[r2SCAN+rVV10] RaCaI4 [P2/c]: energy of formation = -1.9 eV per atom